| Crystal | System | Method | Result |
|---|---|---|---|
| the transition state of the gas-phase abstraction MoHCp(CO)3 + CH3 → MoCp(CO)3 + CH4 | doublet path | ωB97X-D3(BJ) | Mo···H separation in the bond undergoing cleavage 1.73 Å; Mayer bond index of the breaking Mo···H bond 0.66; r_C–H (forming bond) 2.02 Å; forming-bond C-H Mayer BO 0.18 |
| reactant complex of the gas-phase reaction MoH2Cp2 + SiH(OSiH3)3 → MoH(Si(OSiH3)3)Cp2 + H2 | singlet; second reactant: a molecular model of a hydride; surface modeled: silica | ωB97X-D3(BJ) | Mo-H bond length (bond that breaks during the reaction) 1.67 Å; MBO of the Mo–H bond that breaks in the reaction 0.80; H-Si bond length (bond that breaks during the reaction) 1.47 Å; MBO of the H–Si bond that breaks in the reaction 0.97; distance between the Mo and Si atoms that become bonded in the reaction 4.38 Å; molybdenum-silicon bond order from Mayer analysis for the bond that the reaction forms 0.03 |